Formula	Symmetry	System	Method	Remark	Specific surface energy [J m⁻²]	observed
RuYO3 (100)	Pnma	11.6 Å thick film	vdW-DF-C09	doubtful: it includes the strain energy of another functional's geometry	1.94	-
CoTi4Ge3 (101)	I4/mcm	4.4 Å thick film	DFT-r2SCAN	-	1.73	-
Pt2ThB2C (100)	I4/mmm	7.6 Å thick film	DFT-PBEsol	-	2.30	-
TlNa2As (010)	P2_1/m	4.5 Å thick film	optPBE-vdW	doubtful: it includes the strain energy of another functional's geometry	0.39	-
ZnSeF (100)	C2	13.6 Å thick film	DFT-HSE06	-	0.31	-
Ta (0001)	P6_3/mmc	13.7 Å thick film	spline MEAM (force field)	-	3.93	Ta (bcc, Im-3m): mean surface energy 2.8 J/m²
Zn2ZrY (110)	P4/mmm	4.8 Å thick film	DFT-HSE06	doubtful: it includes the strain energy of another functional's geometry	1.49	-
AgRh2Si (110)	P4/mmm	6.1 Å thick film	DFT-r2SCAN	-	1.66	-
Al5Fe (001)	Pmma	6.9 Å thick film	DFT-HSE06	doubtful: it includes the strain energy of another functional's geometry	1.34	-
SnPt2 (100)	I4/mmm	9.8 Å thick film	DFT-HSE06	doubtful: it includes the strain energy of another functional's geometry	1.35	-
Al8Si (101)	I4/mmm	10.8 Å thick film	HSE12	doubtful: it includes the strain energy of another functional's geometry	1.04	-
WN2 (10-11)	P6_422	11.9 Å thick film	r2SCAN+D3(BJ)+SOC	doubtful: it includes the strain energy of another functional's geometry	1.84	-
GaZn2Rh (0001)	P6_3/mmc	11.9 Å thick film	PET-MAD-S 1.6 (machine-learned potential)	-	1.26	-
Rh5V (010)	Cmmm	11.2 Å thick film	SevenNet-l3i5 (machine-learned potential)	-	1.76	-
zircon-type CeSiO4 (110)	-	9.9 Å thick film	DFT-HSE06	-	0.97	-
Ni4ScMg3 (110)	P4/mmm	4.4 Å thick film	GAM	doubtful: it includes the strain energy of another functional's geometry	1.48	-
Au5Ba (10-10)	P6/mmm	4.0 Å thick film	HISS	doubtful: it includes the strain energy of another functional's geometry	0.94	-
PdPt2Si4 (10-11)	R-3m	9.9 Å thick film	HISS	doubtful: it includes the strain energy of another functional's geometry	1.14	-
La3PAs2 (010)	Immm	12.1 Å thick film	BEEF-vdW	doubtful: it includes the strain energy of another functional's geometry	0.64	-
Ca3CuN2O	P4/mmm	(110) surface, 7.4 Å film	DFT-HSE06	doubtful: it includes the strain energy of another functional's geometry	0.63	-
GaSc4C2Sb (11-20)	P-6m2	5.0 Å thick film	vdW-DF3-opt2	doubtful: it includes the strain energy of another functional's geometry	1.68	-
Ba2SrCa	R3m	(11-20) surface, 8.3 Å film	DFT-HSE06	doubtful: it includes the strain energy of another functional's geometry	0.33	-
CaCuIn2	Cmcm	(010) surface, 10.6 Å film	vdW-DF3-opt1	doubtful: it includes the strain energy of another functional's geometry	0.77	-
Ag2Pd5Zr (100)	I4/mmm	4.0 Å thick film	DFT-PBEsol	-	1.75	-
tetragonal AlNaH4 (101)	-	13.5 Å thick film	PET-OMAD-S (machine-learned potential)	-	0.26	-
HfTa2MoC3	R3m	(11-20) surface, 6.2 Å film	DFT-HSE06	doubtful: it includes the strain energy of another functional's geometry	3.55	-
In5Cu (100)	I4/mcm	10.4 Å thick film	DFT-HSE06	doubtful: it includes the strain energy of another functional's geometry	0.52	-
AgCdInS3	Cm	(010) surface, 6.1 Å film	DFT-HSE06	-	0.41	-
LaSb (110)	P4/mmm	8.8 Å thick film	DFT (LDA)	doubtful: it includes the strain energy of another functional's geometry	0.85	-
Cs2AuCdO	P21/m	(010) surface, 9.7 Å film	DFT-r2SCAN	-	0.27	-
Pd3Ti2 (010)	Cmcm	9.4 Å thick film	optPBE-vdW	doubtful: it includes the strain energy of another functional's geometry	1.68	-
Ga2CuPdBa (110)	P4/nmm	8.7 Å thick film	DFT-r2SCAN	-	0.89	-